Simulation summary

Formula & Space group & System & Functional & Result \\
\hline
W4S3Se5 & P3m1 & +1% biaxial strain in the (0001) plane & PBE+D3(BJ) & unit-cell parameter a 3.261 Å; c lattice constant 24.99 Å; crystal density 8.850 g cm⁻³; average nearest-neighbor distance ⟨d_NN⟩ 2.489 Å; d_min(Se–first shell) 2.530 Å; maximum first-shell bond length around selenium 2.538 Å \\
TlAlH4 & I4/mcm & +3% biaxial strain in the (001) plane & PBE & unit-cell parameter a 5.054 Å; c lattice constant 11.89 Å; crystal density 5.151 g cm⁻³; average nearest-neighbor distance ⟨d_NN⟩ 1.925 Å; d_min(Al–first shell) 1.712 Å; maximum first-shell bond length around aluminum 1.797 Å \\